Crystal	Symmetry	System	Theory	Remark	Result
one additional Cu atom in an amorphous borosilicate network with four B atoms per 15 Si atoms	-	charge state q = +2, electron chemical potential at midgap, average over the cells' most stable sites	HSE06 on r²SCAN geometries	not checked against measurements; the glass is a bond-switching model	E_sol (ref. free Cu atom) 1.30 eV
Si-terminated C54 TiSi2(111) slab with Ru substituted at one Si site 4.4 Å below the surface	-	indexed with a < b < c	RPBE on rescaled rev-vdW-DF2 geometries	the same calculation in rev-vdW-DF2 missed its lab check on pure metals; the clean surface is partly reconstructed	E_f(Ru_Si) with respect to solid Ru and Si 0.95 eV
hydroxylated monoclinic HfO2 (-111) facet with 2.3 terminal OH and 2.3 μ-OH groups per nm²	-	surface Hf atom (bonded to 7 O; 1.5 Å below the adsorbate-free surface's top heavy atom) beside intact adsorbed SF6, adsorbate coverage of 0.76 per nm²	PBEsol ΔSCF on r²SCAN+rVV10 geometries	its lab check passed, but had no case like this; less sure for a transition metal in a compound	hafnium 4f7/2 core-electron binding energy shift (ΔCEBE) from the same level in the substrate 0.30 eV
gas-phase dissociation AlH3(CO)⁺ (in loosely held pieces) → AlH2(CO) + H⁺	-	-	ωB97M-V//ωB97X-D3(BJ)	not checked against measurements	ΔE of dissociation at 0 K 7.70 eV
low-density amorphous InGaZnO4 (5.53 g/cm³)	-	Ga atom (bonded to 4 O; to 5 O without the defect; 2.35 Å from the defect) at an O vacancy (charge +2; the missing O was bonded to 3 Ga and 1 Zn; nearest metals Ga at 2.1 Å, Zn at 2.3 Å, Ga at 2.4 Å, Ga at 2.4 Å and Ga at 3.1 Å)	LAK on r²SCAN geometries	such values missed their lab check; a learned potential made the glass	C_Q (e²qQ/h) of ⁷¹Ga -16.7 MHz
gas-phase negative ion formation via e⁻ + SFBr → SF⁻ + Br	-	-	ωB97M-V//ωB97X-D3(BJ)	not checked against measurements	thermodynamic energy threshold E_thr at 0 K 0.02 eV
Ag	No. 225	shear displacement of 1/6[11-2] across the (111) slip plane, generalized planar fault energy path for twinning, starting from an existing ISF, slip on the adjacent plane	PBEsol on r²SCAN geometries	not checked against measurements	γ_us (normal relaxation only, referenced to perfect crystal) 134 mJ/m²; generalised planar fault energy at full slip, measured from the fault-free crystal, with relaxation restricted to the normal direction 27.5 mJ/m²
ligand substitution [Au(H2O)2]⁺ + C3H3N2⁻ → [Au(C3H4N2)(OH)] + H2O in aqueous solution	-	ligand, in any protonation state: pyrazole	ωB97M-V/C-PCM//B3LYP-D4 with no outer waters	the same calculation in ωB97M-V/SMD missed its lab check	common logarithm of the equilibrium binding constant at 25 °C 29.3